With HSE06 on r2SCAN geometries, we obtain for an H atom (neighbours Zn at 1.68 Å (which has 2 O), In at 1.90 Å (4 O); nearest O at 2.78 and 2.80 Å) at an O vacancy holding one H (charge 0; as H on metal; the missing O was bonded to 1 In and 2 Zn; nearest metals Zn at 1.9 Å, In at 2.4 Å, Zn at 2.9 Å, Ga at 3.1 Å and Ga at 3.4 Å) in low-density amorphous structure of InGaZnO<sub>4</sub> at 5.24 grams per cubic centimetre (remark: not checked against measurements; a learned potential made the glass; the structure isn't a minimum in HSE06; this form is never the stable one in HSE06) an isotropic hyperfine coupling a<sub>iso</sub>(¹H) of 40.5 MHz, a ¹H hyperfine coupling tensor principal component (smallest in magnitude) of 35.7 MHz, a ¹H A-tensor principal value (middle by absolute value) of 37.5 MHz and a principal ¹H hyperfine coupling constant of greatest magnitude of 48.4 MHz. With LAK on r2SCAN geometries, we obtain for an H atom (neighbours Zn at 1.85 Å (which has 5 O), Zn at 1.86 Å (4 O); nearest O at 2.57 and 2.58 Å) with the most spin in its sphere at interstitial H (charge 0; as H on metal; nearest metals Zn at 1.9 Å, Zn at 1.9 Å, In at 2.8 Å, In at 3.0 Å and Ga at 3.2 Å) in amorphous In-Ga-Zn-O (In:Ga:Zn = 2:3:1) (remark: a learned potential made the glass; this form is never the stable one in HSE06) an isotropic hyperfine coupling a<sub>iso</sub>(¹H) of 727 MHz, a ¹H hyperfine coupling tensor principal component (smallest in magnitude) of 725 MHz, a ¹H A-tensor principal value (middle by absolute value) of 725 MHz and a principal ¹H hyperfine coupling constant of greatest magnitude of 729 MHz. Calculations on an H atom (neighbours Zn at 1.67 Å (which has 2 O), Zn at 1.77 Å (4 O); nearest O at 2.30 and 2.66 Å) at an O vacancy holding two H (charge +1; as two H on metals; the missing O was bonded to 4 Zn; nearest metals Zn at 1.7 Å, Zn at 2.0 Å, Zn at 2.5 Å, Zn at 3.2 Å and Zn at 3.5 Å) in amorphous In-Zn oxide (In:Zn = 1:3) with LAK on r2SCAN geometries (remark: a learned potential made the glass; the structure isn't a minimum in HSE06; this form is never the stable one in HSE06) yield an isotropic hyperfine coupling a<sub>iso</sub>(¹H) of 349 MHz, a ¹H hyperfine coupling tensor principal component (smallest in magnitude) of 347 MHz, a ¹H A-tensor principal value (middle by absolute value) of 348 MHz and a principal ¹H hyperfine coupling constant of greatest magnitude of 352 MHz. With HSE06 on r2SCAN geometries, we obtain for an H atom (neighbours Zn at 1.62 Å (which has 3 O), In at 2.17 Å (4 O); nearest O at 2.25 and 2.39 Å) at interstitial H (charge 0; as H on metal; nearest metals Zn at 1.6 Å, In at 2.2 Å, Ga at 2.5 Å, Ga at 3.1 Å and Ga at 3.2 Å) in amorphous In-Ga-Zn-O (In:Ga:Zn = 1:3:2) (remark: a learned potential made the glass; the structure isn't a minimum in HSE06; this form is never the stable one in HSE06) an isotropic hyperfine coupling a<sub>iso</sub>(¹H) of 367 MHz, a ¹H hyperfine coupling tensor principal component (smallest in magnitude) of 366 MHz, a ¹H A-tensor principal value (middle by absolute value) of 367 MHz and a principal ¹H hyperfine coupling constant of greatest magnitude of 368 MHz. Calculations on an H atom (nearest O at 0.991 and 1.82 Å; its O has Ga at 1.87 Å (which has 4 O), Ga at 1.96 Å (5 O)) at an O vacancy holding two H (charge +1; as one H on metal and a hydroxyl; the missing O was bonded to 3 Ga; nearest metals Ga at 2.0 Å, Ga at 2.2 Å, Ga at 2.6 Å, Ga at 2.7 Å and Ga at 2.9 Å) in amorphous form of Ga<sub>2</sub>O<sub>3</sub> with LAK on r2SCAN geometries (remark: not checked against measurements; a learned potential made the glass; this form is never the stable one in HSE06) yield an isotropic hyperfine coupling a<sub>iso</sub>(¹H) of 23.4 MHz, a ¹H hyperfine coupling tensor principal component (smallest in magnitude) of 20.4 MHz, a ¹H A-tensor principal value (middle by absolute value) of 21.3 MHz and a principal ¹H hyperfine coupling constant of greatest magnitude of 28.4 MHz. With HSE06 on r2SCAN geometries, we obtain for an H atom (neighbours Zn at 1.77 Å (which has 4 O), In at 1.94 Å (4 O), Zn at 1.95 Å (3 O); nearest O at 2.54 and 2.61 Å) at an O vacancy holding two H (charge +1; as two H on metals; the missing O was bonded to 2 In and 2 Zn; nearest metals Zn at 2.0 Å, In at 2.0 Å, Zn at 2.2 Å, In at 2.9 Å and Ga at 3.0 Å) in amorphous In-Ga-Zn-O (In:Ga:Zn = 1:1:4) (remark: a learned potential made the glass; the structure isn't a minimum in HSE06; this form is never the stable one in HSE06) an isotropic hyperfine coupling a<sub>iso</sub>(¹H) of 64.4 MHz, a ¹H hyperfine coupling tensor principal component (smallest in magnitude) of 61.6 MHz, a ¹H A-tensor principal value (middle by absolute value) of 62.6 MHz and a principal ¹H hyperfine coupling constant of greatest magnitude of 69.0 MHz. With LAK on r2SCAN geometries, we obtain for an H atom (neighbours Zn at 1.69 Å (which has 3 O), Zn at 1.75 Å (4 O); nearest O at 2.57 and 2.82 Å) at an O vacancy holding one H (charge 0; as H on metal; the missing O was bonded to 1 In and 2 Zn; nearest metals In at 1.6 Å, Zn at 2.2 Å, Zn at 2.4 Å, Zn at 3.1 Å and Ga at 3.4 Å) in amorphous In-Ga-Zn-O (In:Ga:Zn = 1:1:2) (remark: not checked against measurements; a learned potential made the glass; it may ionize in a larger cell; this form is never the stable one in HSE06) an isotropic hyperfine coupling a<sub>iso</sub>(¹H) of 11.9 MHz, a ¹H hyperfine coupling tensor principal component (smallest in magnitude) of 11.1 MHz, a ¹H A-tensor principal value (middle by absolute value) of 11.6 MHz and a principal ¹H hyperfine coupling constant of greatest magnitude of 13.0 MHz. With LAK on r2SCAN geometries, we obtain for an H atom (no metal; nearest O at 2.31 and 2.46 Å) with the most spin in its sphere at an O vacancy holding two H (charge +1; as unbonded H and H on metal; the missing O was bonded to 3 Ga; nearest metals Ga at 1.7 Å, Ga at 2.1 Å, Ga at 2.5 Å, Ga at 3.0 Å and Ga at 3.4 Å) in amorphous ternary oxide containing gallium and zinc in a mole ratio of 5 to 1 (remark: a learned potential made the glass; this form is never the stable one in HSE06) an isotropic hyperfine coupling a<sub>iso</sub>(¹H) of 1280 MHz, a ¹H hyperfine coupling tensor principal component (smallest in magnitude) of 1275 MHz, a ¹H A-tensor principal value (middle by absolute value) of 1281 MHz and a principal ¹H hyperfine coupling constant of greatest magnitude of 1284 MHz. Calculations on an H atom (neighbours Zn at 1.82 Å (which has 4 O), Zn at 1.84 Å (4 O); nearest O at 2.49 and 2.49 Å) with the most spin in its sphere at interstitial H (charge 0; as H on metal; nearest metals Zn at 1.8 Å, Zn at 1.8 Å, Zn at 2.7 Å, Zn at 2.9 Å and Zn at 2.9 Å) in amorphous ternary oxide containing gallium and zinc in a mole ratio of 1 to 5 with HSE06 on r2SCAN geometries (remark: a learned potential made the glass; this form is never the stable one in HSE06) yield an isotropic hyperfine coupling a<sub>iso</sub>(¹H) of 829 MHz, a ¹H hyperfine coupling tensor principal component (smallest in magnitude) of 828 MHz, a ¹H A-tensor principal value (middle by absolute value) of 829 MHz and a principal ¹H hyperfine coupling constant of greatest magnitude of 831 MHz. With DFT (r2SCAN), we obtain for an H atom (neighbours In at 1.81 Å (which has 5 O), In at 2.11 Å (4 O); nearest O at 2.63 and 2.69 Å) at an O vacancy holding one H (charge 0; as H on metal; the missing O was bonded to 3 In and 1 Ga; nearest metals In at 1.8 Å, In at 2.4 Å, Ga at 2.5 Å, In at 3.5 Å and In at 3.6 Å) in amorphous In-Ga-Zn-O (In:Ga:Zn = 2:1:1) (remark: not checked against measurements; a learned potential made the glass; this form is never the stable one in HSE06) an isotropic hyperfine coupling a<sub>iso</sub>(¹H) of 17.5 MHz, a ¹H hyperfine coupling tensor principal component (smallest in magnitude) of 16.4 MHz, a ¹H A-tensor principal value (middle by absolute value) of 16.9 MHz and a principal ¹H hyperfine coupling constant of greatest magnitude of 19.4 MHz. With LAK on r2SCAN geometries, we obtain for an H atom (neighbours Zn at 1.78 Å (which has 4 O); nearest O at 2.09 and 2.16 Å) with the most spin in its sphere at interstitial H (charge 0; as H on metal; nearest metals Zn at 1.8 Å, Ga at 2.6 Å, Zn at 2.8 Å, In at 2.8 Å and In at 3.1 Å) in amorphous In-Ga-Zn-O (In:Ga:Zn = 4:2:3) (remark: a learned potential made the glass; the structure isn't a minimum in HSE06; this form is never the stable one in HSE06) an isotropic hyperfine coupling a<sub>iso</sub>(¹H) of 1002 MHz, a ¹H hyperfine coupling tensor principal component (smallest in magnitude) of 999 MHz, a ¹H A-tensor principal value (middle by absolute value) of 1003 MHz and a principal ¹H hyperfine coupling constant of greatest magnitude of 1005 MHz. Calculations on an H atom (neighbours Zn at 2.16 Å (which has 5 O); nearest O at 2.24 and 2.46 Å) with the most spin in its sphere at interstitial H (charge 0; as H on metal; nearest metals Zn at 2.2 Å, In at 2.5 Å, In at 2.6 Å, In at 2.9 Å and Zn at 3.0 Å) in amorphous ternary oxide containing indium and zinc in a mole ratio of 1 to 2 with DFT (r2SCAN) (remark: a learned potential made the glass; the structure isn't a minimum in HSE06; this form is never the stable one in HSE06) yield an isotropic hyperfine coupling a<sub>iso</sub>(¹H) of 1184 MHz, a ¹H hyperfine coupling tensor principal component (smallest in magnitude) of 1178 MHz, a ¹H A-tensor principal value (middle by absolute value) of 1185 MHz and a principal ¹H hyperfine coupling constant of greatest magnitude of 1188 MHz.